DFT results

compound	case	theory	remark	Bader charge on Ta in the ground state [e]	Bader charge on Ta in the core-hole state, including the charge of the hole [e]	CLS_max − CLS_min for Ta 4f7/2 over like atoms (initial state) [eV]
clean Ta(110)	surface Ta atom (bonded to H and 10 Ta; level with the adsorbate-free surface's top heavy atom; one of 2 alike) beside reacted MgCp2 (split into C10H8Mg (on Ta) and 2 × H (on Ta)), coverage = 0.81/nm2	r2SCAN on r2SCAN+rVV10 geometries	other products may be lower	0.09	-0.62	0.06